| Compound | Space group | System | Method | Calculated Eg [eV] |
|---|---|---|---|---|
| CsHf2N3 | P-3m1 | - | evGW0@PBEsol | 2.0 |
| HgCd3Se3Te | P3m1 | using the HgZn3Se3Te cell parameters | M06-SX | 0.8 |
| Y6WO12 | R-3 | +3% (11-20) biaxial strain, out-of-plane dimension fixed | hybrid DFT (HSE06) | 4.7 |
| Zn7Se4S2Te | Cm | [001]–[010] shear strain: +3.6% | HSE12s | 2.0 |